Simulation summary

scalar-relativistic CCSD(T) gives the rubidium–zirconium neutral-atom pair in isolation (lowest electronic state found, relative to the separate atoms) (remark: not checked against measurements) an interaction energy at a separation of 1.5 Å of 31.14 eV, an interaction energy at a separation of 1.6 Å of 21.72 eV, an interaction energy at a separation of 1.8 Å of 10.43 eV, an interaction energy at a separation of 2 Å of 4.946 eV, an interaction energy at a separation of 2.2 Å of 2.317 eV and an interaction energy at a separation of 2.4 Å of 1.073 eV.
scalar-relativistic r2SCAN gives an isolated pair of neutral Ca and La atoms (lowest electronic state found, relative to the separate atoms) (remark: not checked against measurements) an interaction energy at a separation of 0.6 Å of 1039.6 eV, an interaction energy at a separation of 0.7 Å of 617.8 eV, an interaction energy at a separation of 0.8 Å of 393.0 eV and an interaction energy at a separation of 0.9 Å of 262.0 eV.
HSE06 gives interstitial C inside the layer in free-standing monolayer 2H-MoSe2 (remark: the same atoms are lower as another defect; such sites, shapes and spins missed their lab check) a M_tot (spin only, q = 0) of 0.0 μB, a distance from C to the nearest Mo atom, charge state q = 0 of 2.06 angstrom, a Bader charge of the C atom in charge state 0 of -0.73 e, a M_tot (spin only, q = -1) of 1 μB, a distance from C to the nearest Mo atom, charge state q = -1 of 2.07 angstrom and a Bader charge of the C atom in charge state -1 of -0.73 e.
PBEsol gives MoSi2(110) surface (C11b structure, unreconstructed) (remark: not checked against measurements) an electron work function of 4.24 eV.
PBEsol on r2SCAN+rVV10 geometries predicts that the perovskite phase of SrZrO3 (stress-free, space group Pnma, pseudocubic axes a ≤ b ≤ c) (remark: not checked against measurements) has an average Born effective charge of Sr along the a axis of 2.45 e, a mean strontium dynamical effective charge along the b axis of 2.51 e, an avg. Sr Born effective charge (BEC, cc component) of 2.51 e, an average Born effective charge of Zr along the a axis of 5.95 e, a mean zirconium dynamical effective charge along the b axis of 5.94 e and an avg. Zr Born effective charge (BEC, cc component) of 5.94 e.
ωB97M-V//ωB97X-D3(BJ) gives gaseous LaO (name: lanthanum monoxide) a ΔE for cation relaxation from the neutral equilibrium structure of -0.14 eV.
ωB97M-V//ωB97X-D3(BJ) gives gaseous WCl5(PMe3) (name: pentachloro(trimethylphosphine)tungsten) (remark: not checked against measurements; far from the other functionals) a VIE of 8.18 eV, an adiabatic ionization potential of 7.98 eV and a VDE (anion) of 3.60 eV.
B3LYP-D4/C-PCM with no outer waters predicts that aqueous [Co(CH2N5)(H2O)5]⁺ (octahedral, quartet, ligand bound by 1 ring N; ligand, in any protonation state: 5-aminotetrazolate) has an O–H bond length for the most positively charged H of 0.971 angstrom, a ZPE of 464.7 kJ/mol and a cobalt coordination number (CN) of 6.
ωB97X-D3(BJ) gives the reactant complex of the gas-phase oxygen transfer WO3 + CO → WO2 + CO2 (singlet) a S − ΣS(free reactants) at 298 K, 1 bar of -137.1 J/(mol K), an additional inter-reactant W–C bond distance of 2.24 angstrom, a MBO(W–C) for the additional bond between reactants 1 and 2 of 0.45 and a sum of Hirshfeld charges on the atoms of the first reactant of -0.34 e.
r2SCAN on r2SCAN+rVV10 geometries predicts that one N2 molecule in hydrogenated amorphous carbon (a-C:H) with 36% H (modelled as C96H54) (at one cell's lowest site, centred 2.69 Å from the nearest atom of the undisturbed glass, closest contact N to H 2.62 Å) (remark: not checked against measurements; the glass is a bond-switching model; for the intact gas, which may also react with the glass) has an incorporation energy relative to the isolated gas species (negative if bound) of -0.04 eV.
r2SCAN ΔSCF on r2SCAN+rVV10 geometries predicts that a C atom (in C8H11O2Si; bonded to 2 C and Si) of the adsorbed product of the step O-H* + SiPh(OMe)3 → O-SiPh(OMe)2* + MeOH on hydroxylated α-Al2O3(0001) (15.3 bridging OH/nm²) (coverage 0.73 per nm²) (remark: not checked against measurements; the product may have lower forms) has a core-level C 1s binding-energy shift (relative to C bonded to 2 C and Si in gaseous SiPh(OMe)3) of -0.81 eV, an initial-state part of the C 1s shift (relative to C bonded to 2 C and Si in gaseous SiPh(OMe)3) of -0.02 eV and a final-state (screening) part of the C 1s shift (relative to C bonded to 2 C and Si in gaseous SiPh(OMe)3) of -0.79 eV.
r2SCAN gives Cl substituting for Al at the Σ5 (210)[001] symmetric tilt grain boundary in NiAl with the CsCl structure (substituting for Al 0.5 Å from the boundary plane, one solute atom per 0.73 nm²) (remark: not checked against measurements) a segregation energy from substitutional solution in the NiAl bulk (negative when the solute is bound) of -1.26 eV.
PBEsol on rescaled r2SCAN geometries gives diffusion of interstitial oxygen in tetragonal TiAl (P4/mmm) (remark: not checked against measurements; run without spin, though r2SCAN would give the crystal moments; a lower path may have been missed; reaching this path from the most stable site may cost more) an energy barrier to diffusion parallel to the (001) plane uncorrected for zero-point vibrations of 1.22 eV and an activation energy for migration in the (001) plane including r2SCAN zero-point energy of 1.19 eV.
r2SCAN-D4//ωB97X-D3(BJ) predicts that the dissociative attachment process e + VO2Cl → Cl⁻ + VO2 in the gas phase (remark: not checked against measurements) has a thermochemical threshold E_th(0 K) of 0.91 eV.
rev-vdW-DF2 on r2SCAN+rVV10 geometries gives one CO2 molecule in densified vitreous SiO2 (at one cell's bottleneck, in a ring of 10 Si and 10 O atoms, centred 1.97 Å from the nearest atom of the undisturbed glass, closest contact O to O 2.47 Å) (remark: not checked against measurements; the glass is a bond-switching model) a gas permeation barrier, taken as the maximum insertion energy along the easiest path through the glass with respect to the free gas of 2.13 eV and a diffusion activation energy E_D (maximum along the most favourable pathway through the glass, measured from the most stable site) of 2.24 eV.
HSE06 on r2SCAN geometries predicts that an O atom (bonded to 2 In and 1 Ga at 1.82 to 2.11 Å) in amorphous In-Ga-O with In:Ga = 1:2 (defect-free, quenched sample 1) (remark: such values missed their lab check; a learned potential made the glass) has a ¹⁷O quadrupolar coupling constant C_Q of 5.26 MHz.
HSE06 on r2SCAN geometries predicts that an O atom (bonded to 3 In; 3.06 Å from the defect) at an O vacancy (charge +2; the missing O was bonded to 3 In; nearest metals In at 2.2 Å, In at 2.2 Å, In at 2.8 Å, In at 3.3 Å and In at 3.6 Å) in amorphous In-Zn-O with In:Zn = 2:1 (remark: such values missed their lab check; a learned potential made the glass; includes a lasting rearrangement of the glass) has a ¹⁷O quadrupolar coupling constant C_Q of 3.61 MHz.
rev-vdW-DF2 gives Hf(NH)Cl4* → HfCl4* + NH* on Hf/N-terminated HfN(100) (remark: this method missed its lab check; the program warned about an electronic state; the barrier may be too low, as DFT didn't follow the whole path) an E_a from the adsorbed reactant of 2.00 eV.
scalar-relativistic r2SCAN predicts that the cadmium–hafnium neutral-atom pair in isolation (lowest electronic state found, head-on collision, by centre-of-mass energy) (remark: not checked against measurements) has a minimum approach distance at an energy of 300 eV of 0.962 angstrom, a minimum approach distance at an energy of 1000 eV of 0.727 angstrom and a minimum approach distance at an energy of 3000 eV of 0.535 angstrom.
optB88-vdW//rev-vdW-DF2 gives SiCH2CHCH2* → CH2CHCH2* + Si* on the (111) face of NiSi2 terminated by Si (remark: not checked against measurements) a ΔE_rxn (species adsorbed separately) of -0.11 eV.
PBE0-D3(BJ)/SMD//B3LYP-D4 gives the aqueous cleavage of the Si-O bond of Si(OSiH3)(OH)2-OSiH3 (a cluster model of SiO2) by water (helped by NH4⁺) (3 further explicit waters, etchant at 1 mol/L, associative path) (remark: this method missed its lab check) a Gibbs free energy of activation ΔG‡ at 25 °C for the greatest climb from the reactants or any previously reached minimum of 89.4 kJ/mol and a per-bond log10 TST rate (rate in s⁻¹) for 1 M etchant at T = 25 °C of -2.9.
ωB97M-V//ωB97X-D3(BJ) gives gaseous SeCl2 (name: selenium dichloride) a proportion of Se 4p character in the vertically ionised molecular orbital of 70 %, a proportion of Cl 3p character in the vertically ionised molecular orbital of 29 % and a r.m.s. radius of the orbital that loses an electron on vertical ionisation of 1.7 angstrom.
r2SCAN + spin-orbit coupling gives NbNiSi (Pnma) (r2SCAN structure, axes b < a < c) a ⟨v_F⟩ of 2.50 ×10⁵ m/s.
ωB97M-V//ωB97X-D3(BJ) gives gaseous PFCl2 (name: dichlorofluorophosphine) (remark: not checked against measurements) an adiabatic ionization potential of 10.18 eV, an electron affinity E(optimized neutral) − E(optimized anion) of 1.06 eV and a VDE (anion) of 3.57 eV.